Simulation summary

As1 P1 Sn1 Zn1 in I2₁2₁2₁, No. 24 ([100] axis strained uniaxially by +2.4%) was studied in HSE06 hybrid DFT, where its distance from P to its farthest first-shell neighbor equals 2.539 angstrom and its avg. transverse strain ε_T equals -0.776 %.